Calculated properties

## β-sodium metavanadate
r2SCAN meta-GGA results
signed distance to the hull of all other phases (positive above): 25 meV per atom

## TlRaLaCuO5 in P21
r2SCAN meta-GGA results
signed distance to the hull of all other phases (positive above): 21 meV per atom

## monoclinic Al4 Cu2 Te9 Zn2 in C2
r2SCAN+rVV10 results
signed distance to the hull of all other phases (positive above): 7 meV per atom

## monoclinic As1 Pd1 U1 in C2/m
r2SCAN meta-GGA results
signed distance to the hull of all other phases (positive above): 4 meV per atom
DOS at the Fermi level: 0.51 per eV per atom

## tetragonal C4 Mg1 Na2 in P42/nmc
r2SCAN meta-GGA results
signed distance to the hull of all other phases (positive above): 158 meV per atom

## La2Pt2CdH5 in P4/mbm
r2SCAN+D4 results
signed distance to the hull of all other phases (positive above): 111 meV per atom

## monoclinic Mn2O3 (manganese sesquioxide) in C2/c
r2SCAN+U+rVV10 results
signed distance to the hull of all other phases (positive above): 32 meV per atom

## trigonal Fe2 H1 Ir1 in P-3m1
r2SCAN meta-GGA results
signed distance to the hull of all other phases (positive above): 100 meV per atom
DOS at the Fermi level: 0.33 per eV per atom

## orthorhombic Ca1 O4 Sr1 Ti1 in Cmcm
r2SCAN meta-GGA results
signed distance to the hull of all other phases (positive above): 73 meV per atom

## triclinic Fe1 Mn1 O3 in P1
r2SCAN meta-GGA results
signed distance to the hull of all other phases (positive above): 20 meV per atom
E_coh: 5.14 eV per atom
DOS at the Fermi level: 0.10 per eV per atom

## tetragonal F8 In1 Pa1 in P-4
r2SCAN+rVV10 results
signed distance to the hull of all other phases (positive above): -29 meV per atom

## Li3FeF6 in P-31c
r2SCAN+U results
signed distance to the hull of all other phases (positive above): 29 meV per atom

## monoclinic K1 O5 P1 Tc1 in C2/c
r2SCAN meta-GGA results
signed distance to the hull of all other phases (positive above): 37 meV per atom

## orthorhombic As1 Au1 Te1 in Pca21
r2SCAN+D4 results
signed distance to the hull of all other phases (positive above): 28 meV per atom

## rhombohedral Li3 Rh1 Si1 in R3m
r2SCAN+rVV10 results
signed distance to the hull of all other phases (positive above): 28 meV per atom
DOS at the Fermi level: 0.33 per eV per atom

## rhombohedral Bi1 Ir1 Mg1 Na1 O6 in R3
r2SCAN meta-GGA results
signed distance to the hull of all other phases (positive above): 15 meV per atom

## tetragonal Cl1 Co1 Li1 Se1 in P4/nmm
r2SCAN+rVV10 results
signed distance to the hull of all other phases (positive above): 91 meV per atom
DOS at the Fermi level: 0.35 per eV per atom

## orthorhombic Br1 Cu1 O2 Pb1 in Cmcm
r2SCANh results
signed distance to the hull of all other phases (positive above): 23 meV per atom

## hexagonal Fe6 P1 Si2 in P-62m
DFT (PBE) results
signed distance to the hull of all other phases (positive above): 26 meV per atom

## rhombohedral Be1 Co1 Fe1 V1 in R-3m
r2SCAN meta-GGA results
signed distance to the hull of all other phases (positive above): 37 meV per atom
DOS at the Fermi level: 0.02 per eV per atom

## hexagonal B1 Sn3 Zr5 in P63/mcm
r2SCAN meta-GGA results
signed distance to the hull of all other phases (positive above): -32 meV per atom
DOS at the Fermi level: 0.54 per eV per atom

## orthorhombic N1 Na1 Zn1 in Cmme
r2SCAN meta-GGA results
signed distance to the hull of all other phases (positive above): 38 meV per atom

## SrPd2Pb2 in I4/mmm
r2SCAN meta-GGA results
signed distance to the hull of all other phases (positive above): 40 meV per atom
DOS at the Fermi level: 0.55 per eV per atom

## tetragonal Li1 Ni8 in I4/mmm
r2SCAN meta-GGA results
signed distance to the hull of all other phases (positive above): 36 meV per atom
DOS at the Fermi level: 1.24 per eV per atom

## tetragonal Cs2 O9 V4 in I-42d
r2SCAN+U results
signed distance to the hull of all other phases (positive above): -15 meV per atom

## cubic TiH (titanium monohydride) in Fm-3m
r2SCAN meta-GGA results
signed distance to the hull of all other phases (positive above): 59 meV per atom
DOS at the Fermi level: 0.78 per eV per atom

## monoclinic Ba1 Mn3 O4 in P21/m
r2SCAN+U results
signed distance to the hull of all other phases (positive above): 62 meV per atom

## orthorhombic Cu3 Mg5 Sc1 in C222
r2SCAN meta-GGA results
signed distance to the hull of all other phases (positive above): 23 meV per atom
E_coh: 2.80 eV per atom
DOS at the Fermi level: 0.41 per eV per atom

## monoclinic Ge1 K2 Ni4 P3 in Pm
r2SCAN+rVV10 results
signed distance to the hull of all other phases (positive above): 18 meV per atom
DOS at the Fermi level: 0.28 per eV per atom

## orthorhombic Al6 Fe4 Ga2 Gd1 in Immm
r2SCAN meta-GGA results
signed distance to the hull of all other phases (positive above): 17 meV per atom
DOS at the Fermi level: 0.50 per eV per atom

## triclinic K2 S11 Si5 in P1
r2SCAN+rVV10 results
signed distance to the hull of all other phases (positive above): 29 meV per atom

## monazite-type CaSO4 in P21/c
r2SCAN meta-GGA results
signed distance to the hull of all other phases (positive above): 28 meV per atom
E_coh: 5.10 eV per atom
expt.: CaSO4 (Cmcm): cohesive energy 2887.8 kJ/mol (298.15 K, enthalpy of atomisation at 298 K)